First-principles data

## ordered Ga0.5Al0.5As in R3m, rhombohedral
PBE+D3 results
average volume per atom: 23.3 Å³/atom